1. O3 adsorbed on fluorinated bixbyite Y2O3(111), with 3.1 bridging F per nm², coverage 0.52 per nm², intact: rev-vdW-DF2//r2SCAN+rVV10 (remark: not checked against measurements; the gap nearly closes, so it's sensitive to the cell and method) electronic adsorption energy ΔE_ads, exothermic negative -1.05 eV
2. non-crystalline In–Ga–Zn oxide with [In]:[Ga]:[Zn] = 1:2:1, O atom (neighbours In at 2.06 Å (which has 5 O), In at 2.06 Å (5 O), In at 2.11 Å (5 O)), defect-free, melt-quenched sample 1, broadened by 1 eV, energy scale aligned to the experimental peak of ZnO: r2SCAN with half a core hole (remark: not checked against measurements; a learned potential made the glass) O K-edge σ_abs at peak 1 of 4 1.19 Mb, σ_abs at O K-edge peak 2 of 4 0.72 Mb, oxygen K-edge X-ray absorption cross section at peak 3 of 4 0.68 Mb, O K-edge absorption cross section at the 4th of 4 peaks 0.73 Mb